r²SCAN run on hexagonal TaSi2 (space group P6222, no. 180), free-standing [2-1-10] NW (diameter 0.83 nm), Ta6Si12 per period, 18 atoms in total (remark: partly reconstructed from the ideal cut) finished: density of states at the Fermi level = 0.307 states/(eV atom)
HSE06-D3(BJ)//r²SCAN+rVV10 run on (101) face of α-cristobalite (SiO2) bearing 4.9 single silanols (≡Si–OH) per square nanometre, reaction O-H* + Ti(NEtMe)4 → O-Ti(NEtMe)3* + HNEtMe (first ligand exchange), calculated in a cell of 1.63 square nanometers finished: calculated gap of the thin slab with its surface states (before the step) = 7.75 eV, highest occupied level of the slab (before the step, relative to vacuum) = -9.20 eV, lowest unoccupied level of the slab (before the step, relative to vacuum) = -1.44 eV, calculated gap of the thin slab with its surface states (after the step, with any gaseous product gone) = 4.30 eV, highest occupied level of the slab (after the step, with any gaseous product gone, relative to vacuum) = -5.76 eV, lowest unoccupied level of the slab (after the step, with any gaseous product gone, relative to vacuum) = -1.47 eV
binary-encounter-Bethe (BEB) theory on G0W0 levels//ωB97X-D3(BJ) run on gaseous SnF4(PMe3), name: tetrafluoro(trimethylphosphine)tin (remark: not checked against measurements) finished: electron energy at the peak of the ionization cross section = 88 eV
B3LYP-D4/C-PCM run on second transition state in the aqueous cleavage of the Si-N bond of Si(OPO(OH)2)(OH)2-NHSiH3 (a cluster model of nitride in phosphoric acid) by F⁻ with NH4⁺, 3 further explicit waters, etchant at 1 mol/L, its parts already together, associative path; at this point: Si-N breaks finished: Si-N distance (bond to the leaving group) = 2.933 Å, magnitude of the imaginary frequency = 85 cm-1
binary-encounter-Bethe (BEB) theory on G0W0 levels//ωB97X-D3(BJ) run on gaseous SiH2(NiPr2), name: (diisopropylamido)dihydridosilicon (remark: not checked against measurements) finished: total electron-impact ionization cross section at 50 eV = 23.3 Å², total electron-impact ionization cross section at 70 eV = 24.4 Å², total electron-impact ionization cross section at 100 eV = 23.4 Å², total electron-impact ionization cross section at 200 eV = 18.2 Å², total electron-impact ionization cross section at 500 eV = 10.5 Å², total electron-impact ionization cross section at 1000 eV = 6.32 Å²
DD-r²SCAN run on monoclinic HfO2 (space group P21/c), interstitial W, net spin 0 μB at charge 0 and 1 μB at charge -1 (remark: the spin is unsure; a lower electronic state was found; the host also self-traps holes; such values missed their lab check) finished: emission width at 0 K (hole capture at charge -1) = 0.39 eV
HSE run on alpha-quartz GeO2 (space group P3121), F on O's site next to Y on Ge's site, charge -1, spin 1/2, about C1 symmetry, nucleus: F with 1 Y at 2.16 Å and 1 Ge at 2.17 Å, part of the defect, 2.17 Å from the atom with the most spin (remark: this charge is never the stable one; in a test radical the isotropic part was over 25% off the all-electron value) finished: isotropic ¹⁹F hyperfine coupling a = 596 MHz, axial ¹⁹F hyperfine coupling b (A∥ = a + 2b) = 214 MHz
r²SCAN+rVV10 on rescaled rev-vdW-DF2 geometries run on O diffusion into the Al-terminated RuAl(100) surface, 4 O adatoms per cell (5.6 per nm²), the least tightly bound one going from its lowest-energy absorbed state up to 2.15 Å deep to the lowest-energy one 2.15–4.3 Å deep, the rest staying on the surface (remark: not checked against measurements; metastable, as a structure with another adatom moved lies lower; a lower minimum on the outer side makes the barrier from there higher; the saddle leads to a state with another adatom moved; not the effective barrier, as the route passes a lower minimum that would trap the atom) finished: energy of the saddle point relative to the starting site (without zero-point energy) = 1.23 eV
rev-vdW-DF2 run on CH3O adsorbed on Al/Cu-terminated η2-CuAl(001) (axes b < c < a) (remark: this method missed its lab check) finished: formation energy (against CH4(g), H2O(g) and H2(g)) = -0.40 eV
RPBE run on diffusion of the pair of substitutional Al and a vacancy on Ti sites along the (011) twin boundary in C54 TiSi2, axes ordered a < b < c (remark: not checked against measurements; a path might leave an antisite behind) finished: migration barrier (along [100]) = 3.73 eV, migration barrier in the easiest direction minus the bulk's = -1.01 eV, migration barrier in the easiest direction minus the bulk's, plus the segregation energy = -1.90 eV
r²SCAN on HSE06 geometries run on β-Si3N4, P–Ti complex (P_Si–Ti_Si), charge 0, spin 1/2, about C1 symmetry, nucleus: N with 3 Si at 1.74 to 1.76 Å, 3.16 Å from the atom with the most spin finished: quadrupole coupling eQVzz/h of ¹⁴N = -2.27 MHz, net spin on the atom (in its Voronoi cell) = 0.019 electrons
DD-PBE0 on HSE06 geometries run on 4H-SiC, Se replacing C, 4H polytype, charge +1, spin 1/2, on the hexagonal site of C, about Cs symmetry, nucleus: Si with 4 C at 1.88 to 1.90 Å, 2.68 Å from the atom with the most spin (remark: the isotropic part lacks core polarization) finished: isotropic ²⁹Si hyperfine coupling a = 3.68 MHz, axial ²⁹Si hyperfine coupling b (A∥ = a + 2b) = -2.03 MHz